Computed values

perturbation theory (r2SCAN) predicts that β-O₂Te (space group Pbca) (temperature: 300, bands: hse06, carriers: holes, doping: 19) has an ion-clamped dielectric constant passed to AMSET of 4.5. perturbation theory (r2SCAN) gives orthorhombic Ba₂Mg₂N₄Sn (space group Ibam) (temperature: 300, bands: hse06, carriers: electrons, doping: 19) an ion-clamped dielectric constant passed to AMSET of 6.1. perturbation theory (r2SCAN) gives rhombohedral Bi₂S₃ (space group R-3m) (temperature: 300, bands: hse06, carriers: electrons, doping: 19) an ion-clamped dielectric constant passed to AMSET of 11.5. perturbation theory (r2SCAN) predicts that AgScTe2 (space group R-3m) (temperature: 600, bands: hse06, carriers: electrons, doping: 19) has an ion-clamped dielectric constant passed to AMSET of 12.4. perturbation theory (r2SCAN) predicts that tetragonal GeInO₆Sb (space group P4₂nm) (temperature: 300, bands: hse06, carriers: holes, doping: 19) has an ion-clamped dielectric constant passed to AMSET of 4.2. perturbation theory (r2SCAN) predicts that trigonal CoLiSSe (space group P3m1) (temperature: 300, bands: hse06, carriers: holes, doping: 19) has an ion-clamped dielectric constant passed to AMSET of 12.9. perturbation theory (r2SCAN) predicts that rhombohedral GeI₂La₂ (space group R-3m) (temperature: 300, bands: hse06, carriers: holes, doping: 19) has an ion-clamped dielectric constant passed to AMSET of 10.6. perturbation theory (r2SCAN) predicts that CsNbCl6 (space group R-3) (temperature: 300, bands: hse06, carriers: holes, doping: 19) has an ion-clamped dielectric constant passed to AMSET of 3.5.